compound; space group; system; theory; remark; result; experiment
NbO8TiV2; Pm; -3% [001] uniaxial strain; DFT-PBEsol; -; "cell length a 5.961 Å; b lattice parameter 3.866 Å; c lattice constant 8.497 Å; mass per unit volume 3.143 g cm⁻³; mean distance to the closest neighbouring atom 1.839 Å; shortest Nb–neighbor distance in the first coordination shell 1.840 Å"; -
Br6CsGe2Rb; Pm; -; DFT-r2SCAN; -; calculated direct gap Eg,dir 3.503 eV; -
wurtzite InSb; P63mc; -; DFT-PBE; -; formation energy per atom -0.11 eV/atom; InSb (zincblende, F-43m): formation enthalpy -30.5 kJ/mol (300 K)
Ge2Sc2Te5; P-3m1; P-3m1-ordered, unlike-pair fraction 14%; PET-OMat-S (machine-learned potential); doubtful: it includes the strain energy of another functional's geometry; formation energy per atom -0.69 eV/atom; -
Li2NiO8Ti3; R3; -; PBE+U; -; cell volume per atom 10.8 Å³/atom; -
TaNbO5; I4mm; -; DFT-PBEsol; doubtful; harmonic mean of the directional hole effective masses 1.458 m_e; -
WC-type NNb; -; uniaxial strain ∥ [1-100]: +3%, transverse dimensions constant; DFT-PBE; -; "DOS near EF (about ±0.2 eV) 0.115 states/eV per atom; energy difference ΔE with respect to the unstrained lattice 16.67 meV/atom; longitudinal stress in uniaxial tension (+) or compression (−) 15.86 GPa"; -
Al2LaO6Y; P4/mmm; -; DFT (LDA); -; "cell length a 3.691 Å; c lattice constant 7.377 Å; mass per unit volume 6.244 g cm⁻³; mean distance to the closest neighbouring atom 1.987 Å"; -